With transition-state theory on optB88-vdW//r2SCAN+rVV10 (no better than guessing on published processes), we obtain for the initial uptake of MoCl5 with no inhibitor on Ru(0001) (clean) vs. a-SiO2 (4.1 OH nm⁻²) (precursor supplied at 10 Pa) (remark: r2SCAN+rVV10 missed its lab check on sticking probabilities; first steps on ideal surfaces, not a film's selectivity; one patch of a glass that a learned potential made; the slab has a lower form; this approach missed its lab check on selectivity; uptake on Ru(0001) may be too high; uptake on SiO2 may be too low) a log10 of the relative uptake rate on Ru(0001) versus SiO2 at 250 °C of 0.0, a log10 of the relative uptake rate on Ru(0001) versus SiO2 at 400 °C of 0.4 and a log10 of the relative uptake rate on Ru(0001) versus SiO2 at 550 °C of 1.0.